Calculated properties

Calculations on the reaction Mo((CH3)3CN)(N(CH3)2)2* → Mo((CH3)3CN)(N(CH3)2)* + N(CH3)2* on Mo(110) with harmonic transition-state theory on optB88-vdW//rev-vdW-DF2 (remark: the same calculation in rev-vdW-DF2 missed its lab check on barriers) yield a log10(k1/s⁻¹), forward step, T = 200 °C of 6.8, a log10(k1/s⁻¹), forward step, T = 300 °C of 7.9, a log10(k1/s⁻¹), forward step, T = 400 °C of 8.6 and a log10 of the reverse rate constant in s⁻¹ at 300 °C, per site at unit coverages of 4.2.
With harmonic transition-state theory on RPBE//rev-vdW-DF2, we obtain for Cl* + H₂* → HCl* + H* on PtSi(011) (Si termination, cell axes b < a < c) a log10 of the forward rate coefficient in s⁻¹ per surface site at 200 °C, for unit coverages of the reactants of -2.6, a log10 of the forward rate coefficient in s⁻¹ per surface site at 300 °C, for unit coverages of the reactants of -0.5, a log10 of the forward rate coefficient in s⁻¹ per surface site at 400 °C, for unit coverages of the reactants of 0.9 and a log10 of the reverse rate constant in s⁻¹ at 300 °C, per site at unit coverages of 7.8.
With harmonic transition-state theory on optB88-vdW//rev-vdW-DF2, we obtain for the reaction CHC* → CH* + C* on Ni/Si-terminated NiSi(010) (axes b < a < c) (remark: the same calculation in rev-vdW-DF2 missed its lab check on barriers; the saddle has no imaginary mode on a rigid slab; the barrier may be too low, as DFT didn't follow the whole path) a log10(k1/s⁻¹), forward step, T = 200 °C of 4.2, a log10(k1/s⁻¹), forward step, T = 300 °C of 5.7, a log10(k1/s⁻¹), forward step, T = 400 °C of 6.8 and a log10 of the reverse rate constant in s⁻¹ at 300 °C, per site at unit coverages of 3.8.
With harmonic transition-state theory on rev-vdW-DF2, we obtain for RhH(CO)₂* → Rh(CO)₂* + H* on Rh(111) (remark: this method missed its lab check on barriers) a log10(k1/s⁻¹), forward step, T = 200 °C of 11.8, a log10(k1/s⁻¹), forward step, T = 300 °C of 12.1, a log10(k1/s⁻¹), forward step, T = 400 °C of 12.4 and a log10 of the reverse rate constant in s⁻¹ at 300 °C, per site at unit coverages of 10.9.
With harmonic transition-state theory on rev-vdW-DF2, we obtain for the reaction AlH(acac)* → Al(acac)* + H* on Al/Ni-terminated NiAl(110) (acac: acetylacetonate) (remark: this method missed its lab check on barriers) a log10(k1/s⁻¹), forward step, T = 200 °C of 12.2, a log10(k1/s⁻¹), forward step, T = 300 °C of 12.4, a log10(k1/s⁻¹), forward step, T = 400 °C of 12.5 and a log10 of the reverse rate constant in s⁻¹ at 300 °C, per site at unit coverages of 11.5.
With harmonic transition-state theory on rev-vdW-DF2, we obtain for Al(CH₃)₃F* → Al(CH₃)₃* + F* on Ru(0001) (remark: this method missed its lab check on barriers; a bond is so stretched that an adsorbate may be little more than its pieces; a pose with a barely broken bond is lower; only an estimate, as no saddle converged) a log10(k1/s⁻¹), forward step, T = 200 °C of -2.0, a log10(k1/s⁻¹), forward step, T = 300 °C of 0.8 and a log10(k1/s⁻¹), forward step, T = 400 °C of 2.8.
Calculations on the reaction MoH(Cp)* → Mo(Cp)* + H* on Si-terminated hexagonal MoSi2(10-11) with harmonic transition-state theory on rev-vdW-DF2 (remark: this method missed its lab check on barriers) yield a log10(k1/s⁻¹), forward step, T = 200 °C of 6.4, a log10(k1/s⁻¹), forward step, T = 300 °C of 7.6, a log10(k1/s⁻¹), forward step, T = 400 °C of 8.5 and a log10 of the reverse rate constant in s⁻¹ at 300 °C, per site at unit coverages of 7.3.
Calculations on Co(CO)₃(NO)(ads) → Co(CO)₃(ads) + NO(ads) on mixed-terminated (Al/Co) CoAl(110) with harmonic transition-state theory on rev-vdW-DF2 (remark: this method missed its lab check on barriers; the program warned about an electronic state; no saddle was found on the path) yield a log10(k1/s⁻¹), forward step, T = 200 °C of 11.9, a log10(k1/s⁻¹), forward step, T = 300 °C of 12.2, a log10(k1/s⁻¹), forward step, T = 400 °C of 12.4, a log10 of the reverse rate constant in s⁻¹ at 300 °C, per site at unit coverages of 4.6 and a common logarithm of the reaction probability per molecule striking the surface from the gas at 300 °C of 0.0.
Calculations on scission of SiClF₃* into SiF₃* and Cl* on the (011) face of IrSi terminated by Si (axes b < a < c) with harmonic transition-state theory on rev-vdW-DF2 (remark: this method missed its lab check on barriers) yield a log10(k1/s⁻¹), forward step, T = 200 °C of 6.0, a log10(k1/s⁻¹), forward step, T = 300 °C of 7.0, a log10(k1/s⁻¹), forward step, T = 400 °C of 7.8, a log10 of the reverse rate constant in s⁻¹ at 300 °C, per site at unit coverages of -5.7 and a common logarithm of the reaction probability per molecule striking the surface from the gas at 300 °C of -6.3.
With harmonic transition-state theory on rev-vdW-DF2, we obtain for the transfer of CH₃CH(CH₂)CH₃ from adsorbed Al(CH₃CH(CH₂)CH₃)(Me-amd) onto the Al/Ir-terminated IrAl(110) surface to leave adsorbed Al(Me-amd) (Me-amd: N,N'-dimethylacetamidinate) (remark: this method missed its lab check on barriers) a log10(k1/s⁻¹), forward step, T = 200 °C of 4.1, a log10(k1/s⁻¹), forward step, T = 300 °C of 5.8, a log10(k1/s⁻¹), forward step, T = 400 °C of 7.0 and a log10 of the reverse rate constant in s⁻¹ at 300 °C, per site at unit coverages of 3.3.
With harmonic transition-state theory on r²SCAN+rVV10//rev-vdW-DF2, we obtain for the reaction Al(Me-amd)(C2H5)2* → Al(Me-amd)(C2H5)* + C2H5* on Al-terminated RuAl(100) (Me-amd: N,N'-dimethylacetamidinate) (remark: the same calculation in rev-vdW-DF2 missed its lab check on barriers) a log10(k1/s⁻¹), forward step, T = 200 °C of 1.7, a log10(k1/s⁻¹), forward step, T = 300 °C of 3.5, a log10(k1/s⁻¹), forward step, T = 400 °C of 4.8, a log10 of the reverse rate constant in s⁻¹ at 300 °C, per site at unit coverages of 6.9 and a common logarithm of the reaction probability per molecule striking the surface from the gas at 300 °C of -0.7.
Calculations on (CH₃)₃CNH₂* → (CH₃)₃CNH* + H* on W(110) with harmonic transition-state theory on r²SCAN+rVV10//rev-vdW-DF2 (remark: the same calculation in rev-vdW-DF2 missed its lab check on barriers) yield a log10(k1/s⁻¹), forward step, T = 200 °C of 6.3, a log10(k1/s⁻¹), forward step, T = 300 °C of 7.4, a log10(k1/s⁻¹), forward step, T = 400 °C of 8.2, a log10 of the reverse rate constant in s⁻¹ at 300 °C, per site at unit coverages of -2.2 and a common logarithm of the reaction probability per molecule striking the surface from the gas at 300 °C of 0.0.